crystal & symmetry & system & theory & remark & result \\
\hline
dissociation of adsorbed (CH3)2NNH2 into adsorbed CH3N(CH2)NH2 and H on CH2CHCH2-precovered Rh(111) (3.0 CH2CHCH2 per nm²) & - & slab area 1.01 × 10⁻¹⁴ cm² per cell & rev-vdW-DF2 & this method missed its lab check on clean surfaces' barriers; the barrier may be too high, as the path starts above the reactants' lowest state; the layer rearranges into a higher form than its reference, and a lower one may exist; any barrier to entering the layer is left out & E$_{TS}$ relative to the gas-phase reactant 0.00 eV \\
rutile TiO$_{2}$ supercell (16 formula units) with 2 Ga and 1 Mo substituting for Ti atoms & - & most favourable arrangement found, vanishing stress tensor, Fmm2, reference rutile axes a ≤ b, single domain at 0 K, mechanically clamped & DFT-LDA & the same calculation in r2SCAN+rVV10 missed its lab check; functionals disagree on whether it's polar; the cell is polar, so this may be a frozen ferroelectric's response; undoped rutile TiO2 comes out much too soft & lowest principal static dielectric constant 154; middle eigenvalue of the static dielectric tensor 217; static dielectric constant ε$_{s}$ (largest principal component) 680 \\
titanium trialuminide & I4/mmm & tI8 D0₂₂, shear loading on (001) toward [010], all other stresses relaxed & r2SCAN meta-GGA & - & length of the most stretched Ti–Al bond at 17.5% shear strain 3.212 Å; length of the most stretched Ti–Al bond at 21% shear strain 3.297 Å; length of the most stretched Ti–Al bond at 22.8% shear strain 3.343 Å; length of the most stretched Ti–Al bond at 23.6% shear strain 3.368 Å; length of the most stretched Ti–Al bond at 24.1% shear strain 3.385 Å \\
α-Ga$_{2}$O$_{3}$ (R-3c) doped with Al on 1.56% of the Ga sites (6.5×10²⁰ cm⁻³) & - & periodic dopants in charge state q = 0, undoped lattice parameters from r2SCAN, w/o SOC & r2SCAN meta-GGA & not checked against measurements & impurity potential seen by electrons 1.04 eV from E$_{C}$ at a crystal momentum transfer of 0.59 Å⁻¹ (rms matrix element × V$_{cell}$) 32 eV Å³ \\
Ti-N bond-breaking reaction in wet etching of an oxidized titanium nitride surface (modeled as the cluster Ti(OH)$_{3}$-NHTi(OH)$_{3}$) by aqueous HCl & - & 3 extra explicit H2O, [preassociated etchant] = 1 M, via initial coordination of the entering group to the metal & r2SCAN-D4/SMD//B3LYP-D4 & this method missed its lab check; includes the metal's uptake of water; the metal may hold too few waters; forms with a further bridge, which can be much lower, were left out & ΔG(separated reactants → reactant complex) at 25 °C -58.1 kJ/mol; Gibbs free energy of the intermediate (bond intact, new non-water ligand on the metal) relative to the separated reactants at 25 °C -55.7 kJ/mol \\
an extra Co atom in amorphous SrTiO3 & - & charge 0, mean over cells & r2SCAN meta-GGA & not checked against measurements; a learned potential made the glass; charge or spin leaves the guest in some cells & E$_{m}$ (10 Å, from lowest-energy site) 1.61 eV \\
O on N's site with added H near the interface of pseudomorphic Al0.25Ga0.75N on GaN(0001) & - & 3.4 Å into the Al0.25Ga0.75N from interface 1, the Ga face, (0001), of GaN against Al0.25Ga0.75N & HSE06 hybrid DFT & one site in one model & net spin magnetic moment in charge state +1 1 μ_B; Hirshfeld spin on the main spin-bearing atom, Ga, q = +1 0.24 μ_B \\
clean (010) surface of β-Ga$_{2}$O$_{3}$ & - & Cl atom (bonded to 2 Ga of the surface) of reacted SiMe3Cl (split into C3H9Si (on O) and Cl (on Ga)), coverage 0.73 × 10¹⁴ cm⁻² & HSE06 ΔSCF on r2SCAN+rVV10 geometries & its lab check passed, but had no case like this; the surface is metastable, as it has a lower form; other products may be lower & binding energy E$_{b}$ of the chlorine 2p3/2 level with respect to the vacuum level of the surface without adsorbates (calibrated to one measured line) 205.37 eV \\
pristine GaN(10$\bar{1}$0) & - & ordered monolayer of the alcohol C10H5F17O (R-OH → RO* + H*, R = 1H,1H,2H,2H-perfluorodecyl, H* on a surface anion), surface density 3.04 molecules per nm², 1 in each cell & optB88-vdW on rev-vdW-DF2 geometries & not checked against measurements & grafting energy per molecule from the vapour onto the ungrafted surface (favourable when negative) -3.67 eV \\
(101)-oriented alpha-cristobalite SiO$_{2}$ with 4.9 Q3 Si-OH surface sites per nm² & - & band of the Si-O stretch of OH bonded to Si (mixed with the bend of OH bonded to Si; the lower in wavenumber of 2 such; one mode per cell) at the reacting site after the step O-MoCl4* + BEt3 → O-MoEtCl3* + BEt2Cl (earlier: MoCl5 binds at O-H and loses Cl as HCl), lateral cell size 1.6 nm² & DFT (PBEsol) & not checked against measurements; the product may have lower forms & I$_{IR}$ per cell (E ⊥ surface) 39 km/mol \\
gas-phase reaction Hf(N(CH3)2)3Cp + Si(NH2)4 → Hf(N(CH3)2)2(NH2)Cp + Si(NH2)3(N(CH3)2) & - & second reactant: a molecular model of an amino group; surface modeled: silicon nitride & ωB97M-V//ωB97X-D3(BJ) & not checked against measurements; DFT didn't confirm the whole path & enthalpy of the singlet transition state for step 1 of 2 relative to the separated reactants at 298 K -12.3 kJ/mol \\
HfSiO4 & I41/amd & Al on Si's site next to Si on Hf's site, charge -1, atom: Al with 4 O at 1.74 to 1.78 Å, part of the defect & r2SCAN meta-GGA & - & ground-state q$_{Bader}$(Al) 2.47 e \\
rhenium & P6$_{3}$/mmc & unsupported nanowire of diameter 1.25 nm with its axis along [0001], made, 37 atoms in one repeat length & RPBE on rescaled r2SCAN geometries & not checked against measurements & E − E$_{bulk}$ per atom at 0 K 0.859 eV/atom; (E − E$_{bulk}$)/A at 0 K (A the nominal surface area) 2.87 J/m2 \\
In-Zn-O in the amorphous phase (In:Zn at. ratio 1:3) & - & Zn atom (bonded to 5 O at 2.02 to 2.13 Å), sample 5, generated by quenching, no defect introduced & LAK on r2SCAN geometries & such values missed their lab check; a learned potential made the glass; the sign means little, as η is near 1 & C_Q (e²qQ/h) of ⁶⁷Zn 5.1 MHz \\
zincblende gallium(III) phosphide & - & $\mathrm{H_{i}}$–$\mathrm{N_{P}}$ pair, charge 0, spin 1/2, about C3v symmetry, nucleus: P with 4 Ga at 2.35 to 2.36 Å, 5.81 Å from the atom with the most spin, mean of 3 alike & HSE06 hybrid DFT & - & Voronoi atomic spin population ρ 0.018 electrons; net s-electron spin within the atom's projector augmented-wave sphere 0.003 electrons; p contribution to the site's PAW-sphere spin magnetisation 0.008 electrons \\
Dy(C$_{5}$H$_{5}$)$_{2}$Cl(s) → Dy(C$_{5}$H$_{5}$)$_{2}$Cl(g) & - & chain structure, space group P212121, 4 formula units per primitive cell & rev-vdW-DF2 & this method missed its lab check on differences between like compounds; probably too high, as the crystal has no thermal expansion or disorder; a very soft mode may overstate the entropy and pressure & entropy of sublimation at 298 K and 1 bar 226 J/(mol K) \\
the gas-phase protolysis ScBr3 + CH3CH(CH3)OH → Sc(CH3CH(CH3)O)Br2 + HBr & - & - & collision-limit rate theory on PW6B95-D3(BJ)//ωB97X-D3(BJ) & the same calculation in ωB97M-V missed its lab check on rates; no saddle was found, and the real rate may be far lower; the pair may be trapped as a complex & log10 rate constant (upper bound, cm3 molecule-1 s-1, 100 °C, high-P limit) -11.1; log10 rate constant (upper bound, cm3 molecule-1 s-1, 200 °C, high-P limit) -10.9; log10 rate constant (upper bound, cm3 molecule-1 s-1, 300 °C, high-P limit) -10.7; log10 rate constant (upper bound, cm3 molecule-1 s-1, 400 °C, high-P limit) -10.6 \\
gaseous AlCl2(iPr-amd)⁻ & - & doublet, anion of: dichloro(N,N'-diisopropylacetamidinato)aluminium & ωB97X-D3(BJ) & the ion is at best metastable & N–Al–N angle 75 degrees \\
c-silicon & - & $\mathrm{S_{Si}}$–$\mathrm{N_{Si}}$ pair, charge 0, spin 1/2, about C3v symmetry, nucleus: Si with 1 S at 2.31 Å and 3 Si at 2.33 to 2.35 Å, with the most spin, mean of 3 alike & HSE06 hybrid DFT & the cell is far too small for this state; sensitive to the k-mesh & Voronoi atomic spin population ρ 0.063 electrons; net s-electron spin within the atom's projector augmented-wave sphere 0.002 electrons; p contribution to the site's PAW-sphere spin magnetisation 0.018 electrons; integrated d spin density inside the atomic PAW sphere 0.001 electrons \\
AlN in the NaCl (B1) structure containing 8.33% gallium and 8.33% lutetium on the metal sites & - & zero stress, one Al$_{40}$Ga$_{4}$Lu$_{4}$N$_{48}$ special quasirandom structure (SQS) & DFT (PBEsol) & the same calculation in r2SCAN+rVV10 missed its lab check & energy relative to the wurtzite phase 266.8 meV per formula unit \\
Ga7AlAs8 & F-43m & Si on As's site, an ordered alloy, on the 16e site with 4 Ga neighbours at a mean 2.46 Å, in the growth that favours it most, with chemical potentials relative to the elements of 0 eV for Si and -0.9 eV for As & r2SCAN with HSE06 band edges & not checked against measurements & defect formation energy ΔH$_{D}$,q (q = -1, E$_{F}$ = E$_{V}$) 1.02 eV; formation energy with the Fermi level at midgap 0.28 eV \\
dissociation of adsorbed SiH$_{2}$Cl$_{2}$ into SiH$_{2}$Cl* and Cl* on the Ni/Si-terminated (111) surface of NiSi at an EtCp precoverage of 1.9 nm⁻² & - & simulation cell of 1.54 nm² in the surface plane & rev-vdW-DF2 & this method missed its lab check on clean surfaces' barriers; only an estimate, as no saddle converged; the clean surface's cell may differ in width; the clean surface's value is doubtful; it binds differently on the clean surface & change in transition-state energy from the clean surface, with both energies relative to the gas -0.36 eV \\
diamond-cubic germanium & - & point defect $\mathrm{P_{i}}$, charge state -1 & DFT (PBEsol) & rough, as its electronic state depends on the k-points; the host's gap nearly or wholly closes in this functional; rough, as an atom is too loosely held to be harmonic; sensitive to a small gap between the defect's levels & on-site force constant of P along the softest direction 1.6 eV/Å²; intermediate principal value of the onsite force-constant tensor Φ$_{ii}$ of the phosphorus atom 8.6 eV/Å²; maximum principal value of the onsite force-constant tensor Φ$_{ii}$ of the phosphorus atom 16.7 eV/Å² \\
atomic H adsorbed on Si-terminated tetragonal WSi2(112) precovered with 9.6 N per nm² & - & 1.24 nm² cell & optB88-vdW//rev-vdW-DF2 & the same calculation in rev-vdW-DF2 missed its lab check on clean surfaces; the surface itself rearranges; the layer has a lower arrangement that the search missed; may include a further rebuilding of the surface & H$_{2}$(g)-referenced formation energy -1.55 eV; change in adsorption energy relative to the clean surface (positive = weaker binding) -0.97 eV \\
Nb_4 on clean GaAs(110) & - & lowest-energy isomer identified, without surface reaction & r2SCAN+rVV10 & this method missed its lab check; a much lower form counts as reacted only by a slightly stretched bond; a larger cell may hold a lower, longer shape; rests on an intact structure that is metastable against reacting with the surface; the flat form isn't level & binding energy per atom relative to isolated adatoms (positive = bound) 0.85 eV; energy per atom above the bulk-metal reference 1.64 eV; energy released per atom on forming the adsorbed cluster from free gas-phase atoms (positive if exothermic) 5.12 eV; E_2 + E_2 − E$_{N}$ (adsorbed clusters, N the total number of atoms) 1.41 eV \\
amorphous In-Ga-Zn oxide (In:Ga:Zn = 2:1:2) & - & Zn atom (bonded to 5 O; 3.54 Å from the defect) at an O vacancy holding two H (charge +2; as one H on metal and a hydroxyl; the missing O was bonded to 2 In and 1 Zn; nearest metals In at 1.8 Å, Zn at 2.5 Å, Zn at 2.7 Å, In at 2.8 Å and Zn at 3.2 Å) & r2SCAN meta-GGA & such values missed their lab check; a learned potential made the glass; the structure isn't a minimum in HSE06; includes a lasting rearrangement of the glass; the sign means little, as η is near 1 & C_Q (e²qQ/h) of ⁶⁷Zn 16.9 MHz; quadrupolar asymmetry parameter η$_{Q}$ 0.91 \\
slab of Si$_{0.5}$Ge$_{0.5}$(100) with OH and H bonded to the Si and Ge atoms of each dimer, respectively, on alternating sides of the row & - & etch step (*Ge)2(*GeH)Si(OH) + HF(g) + HF(g) → (*Ge)2(*GeH)SiF + HF(g) + H2O(g) (HF replacing OH, with a second HF as the proton's relay), at the silicon atom that originally has one 1.66 Å Si-O bond and 2.39, 2.39 and 2.46 Å Si-Ge bonds, losing the 1.66 Å bond, 1.22 nm² per cell & HSE06-D3(BJ)//r2SCAN+rVV10 with a ωB97M-V cluster correction & not checked against measurements; one random arrangement of the alloy & ΔE$_{ads}$ of the co-adsorbed reactant pair (negative if favorable) -1.28 eV \\
Pmn21-HfO$_{2}$ (polar orthorhombic) as a freestanding (011) slab 5 cation layers thick & - & indexed on a 3.4 × 5.1 × 3.8 Å cell, at -3% biaxial strain, bare, faces named by its polarization as cut & r2SCAN+rVV10 & not checked against measurements; the film left that phase as it relaxed, and what it became depends on the search & average metal–oxygen bond distance for O bonded to 2 cations at the positively poled surface 1.97 Å; mean net Bader charge of O coordinated to 2 metal atoms at the positive polar face -1.22 e; average metal–oxygen bond distance for O bonded to 3 cations at the positively poled surface 2.10 Å; mean net Bader charge of O coordinated to 3 metal atoms at the positive polar face -1.32 e; average metal–oxygen bond distance for O bonded to 4 cations at the positively poled surface 2.17 Å; mean net Bader charge of O coordinated to 4 metal atoms at the positive polar face -1.35 e \\
acetic acid adsorbed on fluorinated α-Al2O3(1-102), with 8.2 terminal F and 8.2 bridging F per nm² & - & intact molecule, surface coverage 0.82 nm^-2 & RPBE-D3//r2SCAN+rVV10 & not checked against measurements; the surface is metastable, as it has a lower form; a bond of the surface opens & adsorption energy, negative when adsorption is favourable -1.97 eV \\
AlAs & F-43m & As on Al's site at the As core of the 90° Shockley partial, Burgers vector 1/6⟨112⟩, line along ⟨110⟩, glide plane (111), core structure: glide set, with the double-period reconstruction, one defect per 16.1 Å of line & HSE06 on r2SCAN geometries & the same calculation in r2SCAN missed its lab check in Si & E$_{b}$ to the dislocation (E$_{b}$ > 0 attractive), E$_{F}$ at midgap, q$_{core}$ = 0, q$_{bulk}$ = +1 0.94 eV; dislocation binding energy of the defect with charge 0, positive if attractive 1.02 eV \\
amorphous In-Ga oxide (In:Ga = 1:2) & - & O atom (bonded to 1 In and 2 Ga; 3.17 Å from the defect) at interstitial H (charge -1; as H on metal; nearest metals Ga at 1.6 Å, In at 1.9 Å, Ga at 2.9 Å, Ga at 3.3 Å and In at 3.6 Å) & HSE06 on r2SCAN geometries & such values missed their lab check; a learned potential made the glass; usually not the lowest form at this charge; the sign means little, as η is near 1 & C_Q(¹⁷O) -3.91 MHz \\
antipolar orthorhombic (Pbca) ZrO2 with N on 3.12% of the anion sites and compensating vacancies on 1.56% of the O sites & - & clamped to the polar phase's (001) plane at 0% biaxial strain, in its own lowest orientation, Zr32O61N2 cell & r2SCAN+rVV10 & not checked against measurements & ΔE vs. polar Pca21 film -9.3 meV per formula unit \\